Calculated properties

When Hf_Ti in cubic Laves phase TiCr2 (1 in every 8 substituted) is calculated with HISS, the mean density of states in a window of roughly ±0.4 eV centred on E_F is 0.373 states/eV per atom.